First-principles data

a-HfO2 (6.7 OH/nm²), O atom (in C6H17HfN2O; bonded to H and Hf; donating an H bond to O) of the adsorbed product of the step O-Hf(NEtMe)3* + H2O → O-Hf(NEtMe)2(OH)* + HNEtMe (earlier: Hf(NEtMe)4 binds at O-H and loses NEtMe as HNEtMe), coverage 0.84 per nm² by r2SCAN on r2SCAN+rVV10 geometries (remark: one small patch, and a learned potential made the glass; the product may have lower forms) → ground-state QTAIM charge of O -1.30 e, O Bader charge (core-hole state, incl. hole charge) -0.78 e, increase in the adsorbate's Bader electron population with the core hole (an overestimate of the charge transfer) 0.17